DFT results

According to r2SCAN, SiGe (P-6m2, No. 187) (biaxially strained by -0.5% in the (10-10) plane) has a lowest q = 0 optical phonon frequency ν_opt (minus sign if imaginary) of 73.95 cm⁻¹. According to PBE+D3(BJ), GaScS3 (P3m1, No. 156) (under 1 GPa) has a lowest q = 0 optical phonon frequency ν_opt (minus sign if imaginary) of 55.65 cm⁻¹. According to PBEsol, NiC6 (P6/mmm, No. 191) has a lowest q = 0 optical phonon frequency ν_opt (minus sign if imaginary) of -138.9 cm⁻¹. According to r2SCAN, CdHg2Te3 (C2) (+3% uniaxial strain along [100]) has a lowest q = 0 optical phonon frequency ν_opt (minus sign if imaginary) of 22.36 cm⁻¹. According to SevenNet-0 (machine-learned potential), Sc6BN7 (C2/m, No. 12) has a lowest q = 0 optical phonon frequency ν_opt (minus sign if imaginary) of -923.3 cm⁻¹. According to SevenNet-0 (machine-learned potential), CoPtFe2 (Cmmm, No. 65) has a lowest q = 0 optical phonon frequency ν_opt (minus sign if imaginary) of -56.15 cm⁻¹. According to PBEsol, Al2AsP (P3m1, No. 156) (biaxially strained by +3% in the (10-10) plane) has a lowest q = 0 optical phonon frequency ν_opt (minus sign if imaginary) of 87.85 cm⁻¹. At the PBE+D3(BJ) level, PtS2 (P-3m1, No. 164) (under biaxial strain of +1.6% in the (0001) plane, other dimensions fixed) shows a lowest q = 0 optical phonon frequency ν_opt (minus sign if imaginary) of 285.6 cm⁻¹. According to PBE, ZnMg3O4 (R-3m, No. 166) ([11-20] axis strained uniaxially by +0.5%) has a lowest q = 0 optical phonon frequency ν_opt (minus sign if imaginary) of 111.3 cm⁻¹. According to EAM (force field), Al2NiCo (P4/mmm, No. 123) (biaxially strained by -1.2% in the (100) plane) has a lowest q = 0 optical phonon frequency ν_opt (minus sign if imaginary) of 173.4 cm⁻¹. According to PBEsol, CuBa2O2Br (R-3m, No. 166) has a lowest q = 0 optical phonon frequency ν_opt (minus sign if imaginary) of 44.83 cm⁻¹. At the MACE-MPA-0 (machine-learned potential) level, Si-II shows a lowest q = 0 optical phonon frequency ν_opt (minus sign if imaginary) of 141.6 cm⁻¹. At the PBE level, TiSiC2 (R3m, No. 160) (+2% [0001] uniaxial strain, lateral dimensions fixed) shows a lowest q = 0 optical phonon frequency ν_opt (minus sign if imaginary) of 169.4 cm⁻¹. At the PBE level, O3-ScNaO2 (R-3m, No. 166) ([0001] axis strained uniaxially by -2.4%) shows a lowest q = 0 optical phonon frequency ν_opt (minus sign if imaginary) of 172.7 cm⁻¹. At the PET-OMAD-S (machine-learned potential) level, tetragonal ZrOS (P4/nmm) shows a lowest q = 0 optical phonon frequency ν_opt (minus sign if imaginary) of 163.2 cm⁻¹. At the MACE-MPA-0 (machine-learned potential) level, TaP (P63/mmc, No. 194) (under 5 GPa) shows a lowest q = 0 optical phonon frequency ν_opt (minus sign if imaginary) of 103.7 cm⁻¹.